Computed values

1. C12H17Cl2NO4 (P-1): r2SCAN+rVV10 shifted to the HSE06 gap long-wavelength refractive index 1.75, electronic dielectric constant 3.07, real part of the complex refractive index at 589 nm 1.87, zero-frequency electronic birefringence Δn(0) 0.415, 589 nm birefringence 0.596, direct optical absorption onset E_onset at 1 μm⁻¹ 2.31 eV
2. La6AmO12 (R-3): r2SCAN average Bader volume of La 19.0 Å3, average Bader volume of Am 14.3 Å3, average Bader volume of O 15.5 Å3
3. As2 Ni1 Sc1 (P4/nmm): r2SCAN ΔHf -0.84 eV atom⁻¹
4. magnesium arsenate (Mg3(AsO4)2) (P2_1/c): r2SCAN effective mass of electrons at an angle of 12° to the crystallographic a axis 0.44 m_0, electron mass 12° off the ab-plane normal 0.47 m_0, me* along b 0.50 m_0
5. Se4 Ti2 Zn1 (Fd-3m): r2SCAN CIE 1976 lightness 63, colour parameter a* -1, CIELAB b* -1, chroma (C*ab) 2
6. Al2 Cs2 O7 Sb2 (P-3m1): r2SCAN linear pressure coefficient of Eg -29.0 meV/GPa, calculated ∂Eg/∂(ln V) 1.09 eV, calculated volume deformation potential of the minimum direct band gap 0.78 eV, hydrostatic bulk modulus 37.7 GPa
7. CaMg2Ga (Cmcm): r2SCAN energy width ΔE of the hyperbolic window 0.00 eV, average interband ε₂ between 800 and 2500 nm 29
8. Cs2 Hg2 Te4 U1 (P2/m): r2SCAN+rVV10 shortest Hg–Hg distance 2.72 Å, Hg–Te nearest-neighbor distance 2.94 Å, U–Te nearest-neighbor distance 3.00 Å, Cs–Te nearest-neighbor distance 3.63 Å
9. Au1 Ba1 Ge1 Mg2 (I4mm): r2SCAN number of electrons in occupied 4p states per Ge atom 4.2, centre of gravity of the occupied Ge 4p states with respect to the Fermi energy -1.82 eV
10. Li3CaCrN3 (R-3): HSE06 calculated minimum direct band gap 1.90 eV
11. Ir5 La1 Si2 (Immm): r2SCAN number of electrons in occupied 5d states per La atom 2.2, centre of gravity of the occupied La 5d states with respect to the Fermi energy -3.00 eV, number of electrons in occupied 4f states per La atom 0.2, centre of gravity of the occupied La 4f states with respect to the Fermi energy -1.81 eV, number of electrons in occupied 5d states per Ir atom 8.0, centre of gravity of the occupied Ir 5d states with respect to the Fermi energy -3.03 eV
12. SiO2 (P2/c): r2SCAN average Bader volume of Si 2.7 Å3, average Bader volume of O 18.3 Å3
13. LaAsSe3 (Pnma): r2SCAN lanthanum electric field gradient (Vzz) -5.43 ×10²¹ V/m², electric field gradient asymmetry η at the lanthanum nucleus 0.67, magnitude of e²qQ/h at the La site 27.0 MHz, highest NQR transition frequency for La 5.52 MHz, arsenic electric field gradient (Vzz) -4.95 ×10²¹ V/m², electric field gradient asymmetry η at the arsenic nucleus 0.85
14. La3 O7 Sb1 (Cmcm): r2SCAN linear pressure coefficient of Eg 31.9 meV/GPa, calculated ∂Eg/∂(ln V) -4.61 eV, calculated volume deformation potential of the minimum direct band gap -5.71 eV, hydrostatic bulk modulus 145 GPa
15. Au1 S3 Sn1 Y1 (Pnma): r2SCAN electron effective mass along a 0.30 m_0, me* along b 0.39 m_0, effective mass of electrons along the crystallographic c axis 2.8 m_0
16. silver bismuth sulfide (AgBiS2) (C2/c): r2SCAN Ag–S nearest-neighbor distance 2.45 Å, Bi–S nearest-neighbor distance 2.63 Å
17. Co1 Ti9 W4 (P6_3/mmc): r2SCAN cobalt electric field gradient (Vzz) 8.74 ×10²¹ V/m², electric field gradient asymmetry η at the cobalt nucleus 0.00, magnitude of e²qQ/h at the Co site 88.7 MHz, highest NQR transition frequency for Co 19.0 MHz
18. Sr3PdBi3 (C2/m): r2SCAN+rVV10 average Sr Bader charge 1.35 e, average Pd Bader charge -0.81 e, average Bi Bader charge -1.09 e
19. Ag4 Sc5 Y1 (P4/mmm): r2SCAN energy width ΔE of the hyperbolic window 0.00 eV, average interband ε₂ between 800 and 2500 nm 29
20. Au3 Ca8 Pd2 (Cmmm): r2SCAN Ca–Pd nearest-neighbor distance 3.06 Å, Ca–Au nearest-neighbor distance 3.07 Å
21. Ce3 N1 S3 (Pnma): r2SCAN local magnetic moment on N -0.05 Bohr magnetons
22. Fe3Al2Si (P63/mmc): r2SCAN interband imaginary permittivity ε″ at 0.5 eV 49, interband imaginary permittivity ε″ at 0.75 eV 36, interband imaginary permittivity ε″ at 1 eV 35, interband imaginary permittivity ε″ at 1.25 eV 32, interband imaginary permittivity ε″ at 1.5 eV 25, interband imaginary permittivity ε″ at 2 eV 22
23. Ca1 Pd3 Pt2 (P6/mmm): r2SCAN interband imaginary permittivity ε″ at 3 eV 9.2, interband imaginary permittivity ε″ at 5 eV 5.6
24. Ba2 Ce1 O6 Tc1 (Fm-3m): r2SCAN TCW -222 K